First-principles data

Compound, Case, Functional, Remark, Ea from the adsorbed state [eV], Transition-state energy relative to the separated reactants [eV], ΔE‡_rev (adsorbed products) [eV], Overall energy barrier including desorption (largest rise from any state to a later one) [eV]
SiO2(101) surface (α-cristobalite) bearing 4.9 OH/nm² as single silanols, "reaction O-Si(nPr)Cl2* + H2O + H2O → O-Si(nPr)Cl(OH)* + HCl + H2O (co-reactant's ligand exchange; following O-H* + Si(nPr)Cl3 → O-Si(nPr)Cl2* + HCl; the grafted Si is bonded to one O of the surface), 1.63 nm² cell", RPBE//r2SCAN+rVV10, r2SCAN+rVV10 missed its lab check on barriers; a higher saddle may lie on the way; a lower path may exist, 0.96, 0.49, 1.01, 1.01